| formula | case | theory | remark | ¹⁷O quadrupolar coupling constant C_Q [MHz] |
|---|---|---|---|---|
| InGaZnO4 in the amorphous phase | O atom (bonded to 2 In and 1 Ga; 3.45 Å from the defect) at an O vacancy holding one H (charge -1; as H on metal; the missing O was bonded to 2 In and 1 Zn; nearest metals In at 1.9 Å, Zn at 2.2 Å, In at 2.2 Å, Ga at 3.3 Å and Ga at 3.6 Å) | LAK on r²SCAN geometries | such values missed their lab check; a learned potential made the glass; it may ionize in a larger cell; metals trap two of the electrons, and in HSE06 such forms are almost never as stable as charge +1; includes a lasting rearrangement of the glass | 4.93 |